Computed values

compound  space group  functional  net magnetic moment μ [μ_B/atom]
CrMnPBi  P3m1  r2SCAN  1.4
Cs2Sb2Fe2O7  P-3m1  r2SCAN  0.0